r²SCAN predicts that an O atom (neighbours Ga at 1.89 Å (which has 5 O), Ga at 1.89 Å (4 O), Ga at 1.92 Å (3 O); 2.62 Å from the defect) at an O vacancy holding one H (charge 0; as H on metal; the missing O was bonded to 3 Ga; nearest metals Ga at 1.3 Å, Ga at 1.7 Å, Ga at 2.8 Å, Ga at 3.3 Å and Ga at 3.5 Å) in a-GaZnO (Ga:Zn = 5:1) (remark: not checked against measurements; a learned potential made the glass; this form is never the stable one in HSE06) has an isotropic ¹⁷O hyperfine coupling of -46.5 MHz, a principal ¹⁷O hyperfine value (smallest in size) of -37.0 MHz, a principal ¹⁷O hyperfine value (middle in size) of -37.2 MHz and a principal ¹⁷O hyperfine value (largest in size) of -65.3 MHz.

HSE06 on r2SCAN geometries gives an O atom (neighbours Ga at 1.88 Å (which has 3 O), Ga at 1.88 Å (4 O), Zn at 1.96 Å (4 O); 2.75 Å from the defect) at an O vacancy (charge +1; the missing O was bonded to 3 In and 1 Ga; nearest metals Ga at 1.8 Å, In at 2.4 Å, In at 2.5 Å, In at 2.6 Å and Zn at 3.0 Å) in amorphous multicomponent oxide with In, Ga and Zn cations in a mole ratio of 1:3:2 (remark: not checked against measurements; a learned potential made the glass; this form is never the stable one in HSE06) an isotropic ¹⁷O hyperfine coupling of -72.6 MHz, a principal ¹⁷O hyperfine value (smallest in size) of -63.1 MHz, a principal ¹⁷O hyperfine value (middle in size) of -63.7 MHz and a principal ¹⁷O hyperfine value (largest in size) of -90.9 MHz.

LAK on r2SCAN geometries predicts that an O atom (neighbours Ga at 1.85 Å (which has 5 O), Ga at 1.95 Å (5 O), Ga at 2.02 Å (5 O); H at 2.28 Å; 2.28 Å from the defect) at interstitial H (charge 0; as unbonded H; nearest metals Ga at 2.4 Å, Ga at 2.4 Å, Ga at 2.5 Å, Ga at 2.7 Å and Ga at 3.0 Å) in amorphous Ga2O3 (remark: a learned potential made the glass; this form is never the stable one in HSE06) has an isotropic ¹⁷O hyperfine coupling of -33.3 MHz, a principal ¹⁷O hyperfine value (smallest in size) of -19.0 MHz, a principal ¹⁷O hyperfine value (middle in size) of -19.9 MHz and a principal ¹⁷O hyperfine value (largest in size) of -60.9 MHz.

HSE06 on r2SCAN geometries predicts that an O atom (neighbours Ga at 1.83 Å (which has 4 O), Ga at 1.84 Å (3 O), Zn at 2.07 Å (5 O); 3.01 Å from the defect) at an O vacancy (charge +1; the missing O was bonded to 3 Ga; nearest metals Ga at 1.8 Å, Ga at 1.8 Å, Ga at 2.6 Å, Ga at 3.5 Å and Ga at 3.5 Å) in a-GaZnO (Ga:Zn = 2:1) (remark: not checked against measurements; a learned potential made the glass; this form is never the stable one in HSE06) has an isotropic ¹⁷O hyperfine coupling of -52.0 MHz, a principal ¹⁷O hyperfine value (smallest in size) of -41.2 MHz, a principal ¹⁷O hyperfine value (middle in size) of -41.4 MHz and a principal ¹⁷O hyperfine value (largest in size) of -73.3 MHz.